We ran hybrid DFT (HSE06) on NaMnTeO6 in P-31c and found that its calculated minimum direct band gap is 0.98 eV and its calculated electronic band gap E_g with SOC included is 0.96 eV.